Computed values

HSE06 hybrid DFT run on CaZn15V16O48 (space group P1) finished: V/N = 10.9 Å³/atom